According to SOGGA, the (100) surface of Co2Ni3Cu2 (I4mm, #107) (t_film = 6.1 Å) has a density of states within about 0.2 eV of the Fermi level of 1.042 states/eV per atom, a spin polarisation near the Fermi level of -65.45 % and a largest spin moment on one atom of 1.895 μB.

According to PBEsol, the (110) surface of PtCuAl (F-43m, #216) (t_film = 10.2 Å) has a density of states within about 0.2 eV of the Fermi level of 0.352 states/eV per atom.

At the r2SCAN level, the (110) surface of NbNi (P4/mmm) (5.7 Å film) shows a density of states within about 0.2 eV of the Fermi level of 0.961 states/eV per atom.

At the r2SCAN+SOC level, HfTiNbN3 (P3m1, #156) shows a density of states within about 0.2 eV of the Fermi level of 0.374 states/eV per atom.